{"formula": "(10-12) Ru GB with O solute in interstitial void 1", "xc": "LDA (CP2K, unrelaxed, minimal basis)", "specific resistance AR [fΩ m²]": 0.5515}
{"formula": "Σ3(111) twin boundary in molybdenum with carbon atoms occupying interstitial positions 1 and 3", "xc": "r²SCAN (CP2K, on a learned potential's structure)", "specific resistance AR [fΩ m²]": 1.160}
{"formula": "S-doped Mo Σ3(110) twist GB (dopant on the small-volume substitutional site)", "xc": "LDA (CP2K, on a learned potential's structure, mesh ang: 38, transmission mesh ang: 200)", "specific resistance AR [fΩ m²]": 1.000}
{"formula": "Mo Σ9(221) GB (form II)", "xc": "LDA (SIESTA, unrelaxed, minimal basis)", "specific resistance AR [fΩ m²]": 0.5488}
{"formula": "a Σ3 twist (110) grain boundary in Cu, second form, with its roomy atom taken out, in a 2-fold cell", "xc": "LDA (CP2K, on a learned potential's structure)", "specific resistance AR [fΩ m²]": 0.1845}
{"formula": "Σ3(112) twin boundary in tungsten with hydrogen atoms occupying interstitial positions 1 and 3", "xc": "r²SCAN (CP2K, on a learned potential's structure)", "specific resistance AR [fΩ m²]": 1.102}
{"formula": "a Σ3(112) grain boundary in Mo with O in hole 1 and S for its tight atom", "xc": "r²SCAN (CP2K, on a learned potential's structure, mesh ang: 28, transmission mesh ang: 130)", "specific resistance AR [fΩ m²]": 1.637}
{"formula": "a Σ17(410) grain boundary in Cu with S in hole 1", "xc": "LDA (CP2K, unrelaxed, minimal basis)", "specific resistance AR [fΩ m²]": 0.6443}
{"formula": "Σ11(113) GB in Cu with interstitial C at site 1 and substitutional C and S at the expanded and compressed sites, respectively (3× supercell)", "xc": "LDA (SIESTA, on a learned potential's structure, single-ζ)", "specific resistance AR [fΩ m²]": 1.055}
{"formula": "a (11-23) grain boundary in Ru with its tight atom taken out", "xc": "LDA (CP2K, on a learned potential's structure)", "specific resistance AR [fΩ m²]": 0.7552}
{"formula": "(10-11) Ru GB with S solute in interstitial void 1", "xc": "LDA (CP2K, on a learned potential's structure)", "specific resistance AR [fΩ m²]": 0.6981}
{"formula": "Σ3(111) GB in Ir with S segregated to the large-volume substitutional site", "xc": "LDA (SIESTA, on a learned potential's structure, single-ζ)", "specific resistance AR [fΩ m²]": 0.641}